First-principles data

Within r2SCAN+D3(BJ)-ATM, La2GaSbTe6 (space group Cm) (remark: doubtful: the gap is so narrow that the bands may be inverted) is found to have a conduction-band effective mass of 0.29 m₀.